Simulation summary

[r2SCAN+rVV10] monoclinic ZrO2, space group P21/c, with Si substituted on 6.25% of the cation sublattice, in-plane cell vectors of the polar phase's (001) plane scaled by 0% biaxial strain, own orientation of lowest energy, one special quasi-random Zr30Si2O64 cell: average QTAIM atomic charge of Si = 3.29 e, average QTAIM atomic charge of Zr = 2.69 e, average QTAIM atomic charge of O = -1.36 e